Crystal & Symmetry & Case & Method & Ionization energy [eV] \\
\hline
orthorhombic GaO (gallium monoxide) & Immm & (010) slab, 4.0 Å thick film & DFT (r2SCAN) & 5.85 \\
tetragonal ZnSrCl4 & I4_1/a & (001) slab, 14.3 Å thick film & SG4 & 7.45 \\